First-principles data

We ran DFT-r2SCAN on Ca4GaP [P4/mmm, tetragonal] and found that its bare intraband plasma frequency ħω_p is 1.18 eV, its lowest plasmon frequency is 11.55 eV, its solar-weighted absorptance of an optically thick sample is 67 %, its daylight transmittance of a 10 nm film is 53 %, its width of the energy range where the principal components of Re ε differ in sign is 0.00 eV and its absorptive part ε2 of the interband dielectric function averaged from 800 to 2500 nm is 8.3.
When C10H10Cl10Cu3N2 [P-1, triclinic] is calculated with r2SCAN+rVV10, the N-site Vzz is 1.94 ×10²¹ V/m², the EFG asymmetry parameter η at the N site is 0.18, the size of the N NMR quadrupolar coupling CQ is 0.959 MHz and the maximum nitrogen nuclear quadrupole resonance (NQR) frequency is 0.763 MHz.
We ran DFT-r2SCAN on YCu2Al5 [Immm, orthorhombic] and found that its Y-site Vzz is 6.31 ×10²¹ V/m², its EFG asymmetry parameter η at the Y site is 0.20, its Cu-site Vzz is -0.56 ×10²¹ V/m², its EFG asymmetry parameter η at the Cu site is 0.99, its size of the Cu NMR quadrupolar coupling CQ is 2.97 MHz and its maximum copper nuclear quadrupole resonance (NQR) frequency is 1.71 MHz.
We ran r2SCAN+U shifted to the HSE06 gap on ZnNiVO4 [Imma, orthorhombic] and found that its computed onset–gap separation (E_onset − E_gap) is 0.14 eV, its threshold energy for direct absorption of 10 per micrometer is 3.18 eV, its direct absorption coefficient at 589 nm is 0.00 per μm and its η_max of an ideal 0.5 μm thick solar cell (direct transitions only) is 7.1 %.
We ran DFT-r2SCAN on Mg8PtZn2 [C2/m, monoclinic] and found that its bulk elastic modulus is 51 GPa.
We ran DFT-r2SCAN on NaYP2S6 [P-1, triclinic] and found that its C11 is 50.6 GPa, its C12 is 14.4 GPa, its C13 is 16.5 GPa, its C22 is 51.7 GPa, its C23 is 24.2 GPa and its C33 is 59.0 GPa.
We ran DFT-r2SCAN on Y2ScSnC [P4/mmm, tetragonal] and found that its ε″ (interband, 3 eV) is 15 and its ε″ (interband, 5 eV) is 6.9.
When Sr2Au3SnGe4 [P-4m2, tetragonal] is calculated with DFT-r2SCAN, the formation energy is -0.45 eV per atom.
We ran DFT-r2SCAN on Sc5Zn2Sb [I4/mcm, tetragonal] and found that its volume is 21.2 Å3/atom.
We ran r2SCAN + spin-orbit coupling on C17H16N2O4S [P-1, triclinic] and found that its r2SCAN band gap with spin-orbit coupling is 2.15 eV.
When BaPd2Sn [Pmmn] is calculated with DFT-r2SCAN, the CIE 1976 lightness is 78, the CIELAB a* is 1, the CIELAB b* is 17 and the C* value in CIELAB color space is 17.
When K3SrCd2Cl9 [P-3m1, trigonal] is calculated with r2SCAN+rVV10, the Sr-site Vzz is -4.12 ×10²¹ V/m², the EFG asymmetry parameter η at the Sr site is 0.00, the size of the Sr NMR quadrupolar coupling CQ is 30.4 MHz, the maximum strontium nuclear quadrupole resonance (NQR) frequency is 5.07 MHz, the Cd-site Vzz is 0.77 ×10²¹ V/m² and the EFG asymmetry parameter η at the Cd site is 0.00.
We ran r2SCAN+rVV10 on C8H9NO [P-1, triclinic] and found that its nearest-neighbour bond length d(H–N) is 1.03 Å, its nearest-neighbour bond length d(C–H) is 1.08 Å, its nearest-neighbour bond length d(C–O) is 1.24 Å and its distance between nearest carbon atoms is 1.39 Å.
We ran r2SCAN+rVV10 on K2NaAlAs2 [Ibam, orthorhombic] and found that its As-site Vzz is -8.16 ×10²¹ V/m², its EFG asymmetry parameter η at the As site is 0.04, its size of the As NMR quadrupolar coupling CQ is 61.4 MHz and its maximum arsenic nuclear quadrupole resonance (NQR) frequency is 30.7 MHz.
We ran DFT-HSE06 on C11H12N2O4S [P-1, triclinic] and found that its computed E_gap is 3.84 eV.
We ran r2SCAN+rVV10 on Ga3AsTe3 [Pmn21] and found that its B/G is 1.59, its longitudinal acoustic velocity is 3.67 km/s, its transverse sound velocity is 2.15 km/s, its average speed of sound is 2.38 km/s, its θ_Debye is 232 K and its minimum lattice thermal conductivity κ_min is 0.48 W/mK.